Computed values

N_O-H complex near the a-Al₂O₃/a-InGaZnO₄ interface, at a depth of 2.7 Å in amorphous Al₂O₃ from interface 1 by TASK (remark: one site in one model; the glass itself may hold the carrier; the passivant doesn't stay bonded at the defect; includes a wider rearrangement of the stack; an unsure charge correction; its depth differs with its charge; the same calculation in HSE06 missed its lab check) -> ε(+5/0) − E_VBM, a-InGaZnO₄ 0.86 eV
N_O-H complex near the a-SiO₂/a-InGaZnO₄ interface, at a depth of 3.0 Å in amorphous InGaZnO₄ from interface 1 by HISS (remark: one site in one model; a metastable level in HSE06; the glass itself may hold the carrier; the passivant doesn't stay bonded at the defect; includes a wider rearrangement of the stack; an unsure charge correction; the same calculation in HSE06 missed its lab check) -> ε(+6/+5) − E_VBM, a-InGaZnO₄ 3.10 eV
oxygen-vacancy–sulfur complex near the interface of an amorphous HfO₂ film on amorphous InGaZnO₄, at a depth of 0.0 Å in amorphous HfO₂ from interface 1 by TASK (remark: one site in one model; includes a wider rearrangement of the stack; the same calculation in HSE06 missed its lab check) -> ε(+4/+2) − E_VBM, a-InGaZnO₄ 1.31 eV